Te-I; r2SCAN+rVV10; root-mean-square displacement of Te along one axis at 0 K 0.043 Å
Ho2CuGe4O12 [P-1], at 600 K; DFT (r2SCAN); lattice contribution to the thermal conductivity parallel to a 2.1 W/(m K); κ_lat (b axis) 2.2 W/(m K); κ_L,c 2.0 W/(m K)
TiAl3-type VPt3; DFT (r2SCAN); max. phonon frequency 237 1/cm; average phonon frequency ⟨ω⟩ 141 1/cm; T_D derived from the average phonon frequency 271 K; largest gap in the vibrational density of states (VDOS) 0 1/cm; ZPE 26.2 meV atom⁻¹; gravimetric heat capacity at constant volume (298 K) 0.150 J g⁻¹ K⁻¹
SrZrSi2O7 [P21/c], at 300 K; DFT (r2SCAN); lattice contribution to the thermal conductivity along a within one grain of size 100 nm 2.7 W/(m K); b-axis lattice thermal conductivity of a single 100 nm grain 2.0 W/(m K); c-axis lattice thermal conductivity of a single 100 nm grain 2.4 W/(m K)
Ag2MnCr2S6 [C2/m]; DFT (r2SCAN); max. phonon frequency 401 1/cm; maximum ω_LO(Γ) 401 1/cm; average phonon frequency ⟨ω⟩ 227 1/cm; T_D derived from the average phonon frequency 436 K; largest gap in the vibrational density of states (VDOS) 0 1/cm; ZPE 42.2 meV atom⁻¹
orthorhombic LaCrO3; r2SCAN+U and HSE06; max. polar LO freq. 718 1/cm
LiDyS2 [R-3m]; DFT (r2SCAN) (remark: 4f levels left out); calculated band gap 2.33 eV
K2NiF4-type Ba2ZrS4; r2SCAN + SOC (remark: The undoped crystal's own electrons and holes change the coefficient by 10 μV/K or more up to 10¹⁹ per cm³ at 900 K, and the second set's often at heavier doping and lower temperature too. Those values, of which some even have their sign reversed, hang on the gap, and on giving electrons and holes the same relaxation time. r2SCAN usually makes a gap too narrow. HSE06 gives these bands a gap of 1.35 eV); σ_a/τ (undoped, 600 K) 0.0031 ×10¹⁸ per Ω m s; σ_a/τ (undoped, 900 K) 0.10 ×10¹⁸ per Ω m s; relaxation-time-normalized electrical conductivity of the undoped crystal parallel to the c axis at 600 K 0.00074 ×10¹⁸ per Ω m s; relaxation-time-normalized electrical conductivity of the undoped crystal parallel to the c axis at 900 K 0.018 ×10¹⁸ per Ω m s